With HSE06, we obtain for AgFe3Se5 [No. 8] a calculated electronic band gap of 1.29 eV.